Computed values

Task: estimate the DFT (r2SCAN) result for Co2NbY2 in No. 71.
Answer: largest site-resolved magnetic moment 0.91 μ_B, saturation magnetic polarisation J_s 0.00 T, modulus of the electron spin polarization P(E_F) 0.00 % and FM stabilisation energy against the most favourable competing order -10 meV per magnetic atom